We ran r2SCAN+rVV10 on C₁₁H₁₇NO₉Zn [#1] and found that its elastic constant C24 is -0.7 GPa, its elastic constant C25 is -1.8 GPa, its elastic constant C26 is -8.1 GPa, its elastic constant C34 is 0.7 GPa, its elastic constant C35 is 2.0 GPa and its elastic constant C36 is -2.1 GPa.
We ran r2SCAN+rVV10 on Cs₃ZnI₅ [#62] and found that its electron DOS mass m_de is 0.51 m0, its effective DOS N_c (T = 300 K) is 9.1e+18 per cm³, its energy separation between the two lowest conduction bands is 0.17 eV, its effective mass of holes is 3.0 m0, its valence band DOS mass is 2.9 m0 and its valence-band effective DOS at room temperature is 1.2e+20 per cm³.
When Cs₂OsO₄ [#63] is calculated with r2SCAN+rVV10, the electron DOS mass m_de is 9.1 m0, the effective DOS N_c (T = 300 K) is 6.9e+20 per cm³, the energy offset of the next same-spin conduction band is 0.00 eV, the effective mass of holes is 12 m0, the valence band DOS mass is 12 m0 and the valence-band effective DOS at room temperature is 1e+21 per cm³.
We ran r2SCAN+U on CsV2WO8 [P-3m1] and found that its spontaneous magnetization is 0.053 T and its spin polarization P at the Fermi energy is 100 %.
We ran r²SCAN on K2Ag [P6/mmm] and found that its ρ is 2.72 g/cm3.
We ran r²SCAN on PbRe₂O₆ [#166] and found that its main component V_zz of the EFG tensor at Re is -1.40 ×10²¹ V/m², its quadrupole asymmetry parameter for rhenium is 0.99, its Re NQCC (absolute value) is 65.8 MHz and its highest Re NQR frequency is 17.4 MHz.
We ran r²SCAN on ordered MgGa₀.₈Al₀.₂ [#123] and found that its CIE L* is 89, its a* coordinate in CIELAB color space is 2, its CIELAB yellow-blue coordinate b* is -6 and its CIELAB chroma is 6.
When La₂WC₂ [#136] is calculated with r²SCAN, the reflectivity (450 nm) is 44 %, the reflectivity (550 nm) is 50 %, the reflectivity (633 nm) is 51 % and the reflectivity (650 nm) is 51 %.